Computed values

When the band of the O-H stretch of hydrogen-bonded OH bonded to three Ti (the higher in wavenumber of 2 such; one mode per cell) at the reacting site after the step O-H* + MoO2Cl2 → O-MoO2Cl* + HCl on TiN(111) with one monolayer of O continuing the lattice at the next N sites, every third O carrying H (0.9 nm² cell) is calculated with r²SCAN+rVV10 (remark: such values missed their lab check in r2SCAN+rVV10; an idealized termination; the product may have lower forms), the harmonic wavenumber is 3486 cm-1 and the harmonic wavenumber with D in place of H is 2539 cm-1.